rhombohedral zirconium niobium carbide ZrNb<sub>2</sub>C<sub>2</sub> [#166], spin-orbit: if heavy | r2SCAN | line resistivity at 8 nm linewidth and 300 K (square cross-section, r2SCAN with any spin-orbit coupling correction) 42.0 uOhm cm
SbSiTe3 [R3m, rhombohedral] | r2SCAN+rVV10 | bulk modulus 35 GPa
AsSeS [C2/m] | vdW-DF-cx | mean atomic volume 21.8 Å³/atom
trigonal BaMg<sub>5</sub>Bi<sub>4</sub> intermetallic [#164] | r2SCAN | ρ 5.85 g/cm^3 | E<sub>compound</sub> − E<sub>competing</sub> phases 11 meV/atom | cohesive energy of the solid 2.52 eV/atom